1. VCl$_3$ [R$\bar{3}$c, no. 167]: SCAN net moment 0.5 μB/atom
2. Ag$_3$PdNi [P2/m, no. 10], at 8 GPa: DFT-r2SCAN net moment 0.1 μB/atom